We ran HSE06 + spin-orbit coupling on negative charge carriers (e⁻) in dittmarite-type KMgPO4·H2O and found that its thermopower at 600 K for a doping level of 1e+18 cm⁻³ is -488 uV/K, its thermopower at 600 K for a doping level of 1e+19 cm⁻³ is -292 uV/K and its thermopower at 600 K for a doping level of 1e+20 cm⁻³ is -119 uV/K.
When AgGaSeS in I212121 is calculated with r2SCAN, the axial thermal expansivity (1/a)(da/dT) at 300 K is 8.0 ppm/°C, the thermal expansion coefficient along the b axis at 300 K is 18.7 ppm/°C and the c-axis CTE at 300 K is -7.8 ppm/°C.